Computed values

We ran DFT-PBE on a 2D sheet of InS₃Sc (with the lattice vectors of ScInSe₃) (remark: doubtful) and found that its VBM depth below vacuum is 5.56 eV.